an O vacancy with added 2 H near the interface of amorphous Al2O3 on amorphous InGaZnO4, 1.6 Å into the amorphous InGaZnO4 from interface 2 | HSE06 (remark: one site in one model; includes a wider rearrangement of the stack; a lower structure may be missing; the passivant doesn't stay bonded at the defect; a nearby site is lower; a lower state of another sort isn't counted; an unsure charge correction; not checked against measurements) | energy of reaction for passivation, atoms referenced to H2 molecules, Fermi energy at midgap of a-InGaZnO4 (negative = exothermic) -2.80 eV
Ge on Zn's site with added H near the interface of amorphous Al2O3 on amorphous InGaZn4O7, 2.3 Å into the amorphous InGaZn4O7 from interface 1 | r²SCAN (remark: one site in one model; its depth differs with its charge; not checked against measurements) | energy of reaction for passivation, atoms referenced to H2 molecules, Fermi energy at midgap of a-InGaZn4O7 (negative = exothermic) -0.33 eV